The gallium-carbon pair (GaHf–CO) in ordered Hf0.5Zr0.5O2 (Pc) (polar orthorhombic phase, Hf and Zr in alternate (001) planes, charge 0, spin 1/2, on the O site with 2 Hf and 1 Zr at a mean 2.11 Å, about C1 symmetry, nucleus: Zr with 7 O at 2.08 to 2.24 Å, 3.1 Å from the atom with the most spin) was studied in DD-PBE0 on HSE06 geometries (remark: this charge is never the stable one), where its ⁹¹Zr quadrupole coupling constant CQ equals -34.6 MHz and its spin density integrated over the atom's Voronoi cell equals 0.011 electrons.